First-principles data

Within HSE, iridium replacing calcium in fluorite CaF2 (remark: this charge state isn't settled) is found to have a distance from the Ir atom to its nearest neighbour, Ca (charge -5) of 2.55 Å and a displacement of the Ir atom from the lattice site (charge -5) of 1.32 Å.